First-principles data

Q: What does CCSD(T)//ωB97X-D3(BJ) give for the gas-phase dissociative electron attachment e⁻ + SiH3Ph → SiH2Ph + H⁻ (remark: not checked against measurements)?
A: The thermochemical threshold energy at 0 K is 3.12 eV.

Task: estimate the HSE06 result for the vacancy–H complex (V_Si–H_i) in zinc-blende SiGe (an ordered alloy, charge -1, spin 1, about C3v symmetry, nucleus: H with 1 Ge at 1.53 Å, part of the defect, 2.71 Å from the atom with the most spin).
Answer: isotropic ¹H hyperfine coupling a -0.90 MHz, axial ¹H hyperfine coupling b (A∥ = a + 2b) 0.38 MHz and net spin on the atom (in its Voronoi cell) 0.075 electrons

Task: estimate the r²SCAN+rVV10 result for the etch step (*Si)SiCl3 + Cl(g) → *Si• + SiCl4(g) (Cl• breaking the last Si-Si back bond; once the site has reacted with 2 HCl) on Si(111), with one H on each top Si atom (1.15 nm² cell) (remark: its electronic state is in doubt).
Answer: Si-Cl distance at the transition state (a bond that the reaction forms) 2.87 Å, Si-Si distance at the transition state (a bond that the reaction breaks) 2.52 Å and lower bound on the transition state's imaginary frequency 229 cm-1

Q: What does ωB97M(2)//PBE0-D3(BJ) give for the gas-phase reaction [Sb(OtBu)3]2 → 2 Sb(OtBu)3 (remark: not checked against measurements; the dimer is a loose pair)?
A: The dissociation enthalpy at 298 K is 36.8 kJ/mol.

Q: What does PBEsol give for wurtzite AlN doped with 8.33% Yb on the cation sites (zero pressure, one Al44Yb4N48 SQS) (remark: the same calculation in r2SCAN+rVV10 missed its lab check)?
A: The optical permittivity perpendicular to c is 4.80 and the optical permittivity along c is 5.02.

Q: What does transition-state theory on optB88-vdW//r²SCAN+rVV10 give for MoO2Br2 adsorbed on a full inhibitor layer of acetylacetone (enol) (bound by Hacac → C5H7O2* + ½ H2; 3.4 per nm²) on bare (100) face of TiN (1.78 nm² periodic slab, gas held at 10 Pa) (remark: not checked against measurements; its electronic state is in doubt; the adsorbed precursor is ionized, so this holds only at about one per cell; with estimated vibrations)?
A: The log10 of the equilibrium fractional coverage by the intact molecule, ignoring reactions (400 °C) is -5.6.

Task: estimate the PBEsol ΔSCF on HSE06 geometries result for a Si atom (bonded to 4 O at 1.61 to 1.63 Å; 1.9 Å into the amorphous SiO2 from the interface) in a stack of SiO2 on Si(001) (model 4) (remark: atoms' shifts narrowly missed their lab check; one small model of the interface; the frozen core made Si's shifts 12% too large in test molecules; includes this model's interface dipole).
Answer: core-level Si 2p binding-energy shift (relative to the mean line inside the Si) 3.34 eV, initial-state part of the Si 2p shift (relative to the mean line inside the Si) 1.39 eV and final-state (screening) part of the Si 2p shift (relative to the mean line inside the Si) 1.95 eV

Task: estimate the r²SCAN+rVV10//rev-vdW-DF2 result for the reaction cyclo[CH(O)CHCHCHCH]* → (Cp)* + O* on Ir(211) (remark: not checked against measurements).
Answer: reaction energy (each species adsorbed separately) -0.93 eV

Q: What does r²SCAN+rVV10 give for a free-standing (100) film of 3 cation layers cut from monoclinic (P21/c) Hf0.5Zr0.5O2 (Hf and Zr in alternate planes, bare) (remark: not checked against measurements; it may have no barrier to the lower form; only metastable; the k-mesh can miss a band edge)?
A: The electron affinity (from the bulk band edge, face with the higher vacuum level) is 3.72 eV and the electron affinity (from the bulk band edge, face with the lower vacuum level) is 2.56 eV.

Task: estimate the PBEsol result for B interstitial at the (112)[1-10] symmetric tilt GB in C11b MoSi2 (one solute per 0.82 nm² of boundary area) (remark: not checked against measurements).
Answer: segregation energy from an interstitial site in bulk MoSi2 (negative if bound) (most stable site) -1.81 eV

Task: estimate the a collision-limit estimate on r²SCAN-D4//PBE0-D3(BJ) with Lindemann falloff result for the gas-phase reaction Al(C2H5)2(CH3O) → Al(C2H5)(CH3O)(CH2) + CH3 (remark: not checked against measurements).
Answer: log10 of an upper bound on the rate constant in s⁻¹ (300 °C, in 100 Pa of N2) -9.4

Task: estimate the r²SCAN result for low-density amorphous InGaZnO4 (5.53 g/cm³) containing one interstitial O2 molecule (site next to a void, relaxing at q = 0 to triplet O2 with no O–metal bonds, Fermi level at the CBM, referenced to gas-phase O2) (remark: a learned potential made the glass; not checked against measurements, and a related check on crystals missed; without dispersion; one site in one model).
Answer: formation energy (charge 0) 0.25 eV and formation energy (charge -2) -0.60 eV

Q: What does optB88-vdW//rev-vdW-DF2 give for the reaction Sc(cyclo[C(CH2)CHCHCHCH])* → Sc* + cyclo[C(CH2)CHCHCHCH]* on Al/Sc-terminated Al3Sc(111) precovered with 12.1 N per nm² (cell cross-section 1.16 nm^2) (remark: the same calculation in rev-vdW-DF2 missed its lab check on clean surfaces' barriers; the surface itself rearranges; the layer rearranges into a lower form than its reference; the layer has a lower arrangement that the search missed; counts from the reactant's rearranged layer; the top may be too high, as its layer is in a higher form than the reactant's; may include a further rebuilding of the surface)?
A: The activation barrier from the adsorbed reactant is 2.70 eV.

Task: estimate the transition-state theory on rev-vdW-DF2//r²SCAN+rVV10 result for the reaction TaCl5 → TaCl4* + Cl* at a full inhibitor layer of (dimethylamino)trimethylsilane (bound by SiMe3(NMe2) → SiC5H14N* + ½ H2; 2.0 per nm²) on bare W(110) (1.48 nm² cell, gas at 10 Pa) (remark: not checked against measurements; from a constrained structure, not a true saddle; the inhibitors move aside, over an unknown barrier; the top may be a constrained point on the way into the layer; with estimated vibrations).
Answer: log10 of the net rate per site in s⁻¹, ignoring competing reactions (250 °C) 1.6, log10 of the net rate per site in s⁻¹, ignoring competing reactions (400 °C) 1.1 and log10 of the net rate per site in s⁻¹, ignoring competing reactions (550 °C) 0.9

Task: estimate the RPBE result for LuSi (lutetium silicide) (Cmcm) (remark: not checked against measurements).
Answer: ballistic conductance per area (across the (111) plane) 0.564 ×10¹⁵ S/m² and ballistic conductance per area (mean over all planes) 0.463 ×10¹⁵ S/m²

Q: What does transition-state theory on r²SCAN+rVV10 give for the reaction triazole → C2H3N3* (with its ring open; triazole = 1,2,4-triazole) on bare Cu(111) (0.88 nm² cell, gas at 10 Pa) (remark: this method missed its lab check on sticking probabilities; with estimated vibrations)?
A: The log10 of the prefactor of the reaction from the adsorbed state in s⁻¹ (250 °C) is 13.0 and the log10 of the rate constant of the reaction from the adsorbed state in s⁻¹ (250 °C) is -2.9.

Q: What does rev-vdW-DF2 on r²SCAN+rVV10 geometries give for the reaction Si-O + NH3 → Si-NH2 + H-O of one molecule with one Si-O bond in amorphous SiO2 (at one 1.63 Å bond picked as typical, with the attacked Si bonded to 4 O, and the leaving O to 2 Si at an angle of 126° to the bond) (remark: not checked against measurements; a learned potential made the glass; other bonds change too)?
A: The energy of the molecule beside the bond before it reacts (relative to the free gas and the empty glass) is -0.17 eV.

Q: What does TASK give for an O vacancy near the interface of amorphous HfO2 on monolayer WSe2 (2.0 Å into the amorphous HfO2 from interface 2, at a site bonded to 3 Hf) (remark: one site in one model; the defect moves or rebonds away from this site; a lower structure may be missing; the same calculation in HSE06 missed its lab check)?
A: The effective correlation energy U (charge +1) is -2.49 eV.

Q: What does r²SCAN+rVV10 give for ZrO2 in the tetragonal P42/nmc structure with Ba replacing 3.12% of the cations, charge-balanced by vacancies on 1.56% of the O sites (on a (001) polar-phase template at 0% epitaxial strain, in its own energetically favored orientation, one Zr31BaO63 quasirandom configuration) (remark: not checked against measurements)?
A: The mean optical permittivity is 5.03.

Q: What does LDA give for (Al, P) co-doped monoclinic Hf0.5Zr0.5O2 (P21/c) with 9.38% Al and 9.38% P on the cation sites (zero pressure, one Hf13Zr13Al3P3O64 SQS) (remark: not checked against measurements)?
A: The shortest edge of the pseudocubic cell is 5.015 Å, the middle edge of the pseudocubic cell is 5.095 Å and the longest edge of the pseudocubic cell is 5.274 Å.

Q: What does RPBE//rev-vdW-DF2 give for Co(CH2CHCH2)(CO)3 adsorbed on CoSi(100) exposing both Co and Si atoms (remark: the same calculation in rev-vdW-DF2 missed its lab check; some starts fell apart, so it may be short-lived)?
A: The adsorption energy (negative if bound) is -0.17 eV and the formation energy (against Co(s), CH4(g), H2O(g) and H2(g)) is 9.45 eV.

Q: What does r²SCAN+rVV10 give for 6.25 cat.% La-doped tetragonal ZrO2 (P42/nmc) with 1.56% compensating plus 3.12% uncompensated vacancies on the O sites (zero pressure, one Zr30La2O61 SQS) (remark: not checked against measurements)?
A: The Hill bulk modulus is 179 GPa and the Hill shear modulus is 63 GPa.

Task: estimate the optB88-vdW//r²SCAN+rVV10 result for bis(diethylamino)silane adsorbed on bare Mo(110) surface (simulation cell cross-section 1.12 nm²) (remark: not checked against measurements; crowded by its periodic images).
Answer: molecular adsorption energy (negative if bound) -3.20 eV

Task: estimate the r²SCAN result for RuAl (CsCl prototype), Σ3 (112)[1-10] symmetric tilt grain boundary, Cl on Al site (ground-state solute position, one solute per 0.87 nm² of boundary) (remark: the host has moments that may be an artifact).
Answer: shortest Cl-Ru distance from the solute 2.32 Å, shortest Cl-Al distance from the solute 2.81 Å, Bader charge of the Cl solute -0.57 e and Voronoi volume of the Cl solute 13.5 Å³